Calculated properties

DFT-HSE06 predicts that interstitial F paired with a substitutional vanadium impurity at the Si site in 4H-SiC [P6_3mc] (4H polytype, charge -2, spin 1, on the hexagonal site of Si, about Cs symmetry, nucleus: Si with 1 F at 1.86 Å and 4 C at 1.88 to 1.95 Å, 3.08 Å from the atom with the most spin, mean of 2 alike) (remark: the isotropic part lacks core polarization) has a weakest principal silicon-29 hyperfine coupling of -14.6 MHz, a median-magnitude eigenvalue of A(²⁹Si) of -14.9 MHz and a largest-magnitude principal value of the ²⁹Si hyperfine tensor of -18.1 MHz.